- a-InGaZnO<sub>4</sub> (cooling rate 3 K/ps), O atom (bonded to 1 In, 1 Ga and 1 Zn; 2.93 Å from the defect) at an O vacancy holding one H (charge +1; as H on metal; the missing O was bonded to 1 In, 1 Ga and 2 Zn; nearest metals Zn at 1.8 Å, In at 2.2 Å, Zn at 2.3 Å, Zn at 3.0 Å and Ga at 3.1 Å): r2SCAN meta-GGA (remark: such values missed their lab check; a learned potential made the glass) ¹⁷O quadrupole coupling C_Q (eQV_zz/h) 5.55 MHz, η (EFG) 0.40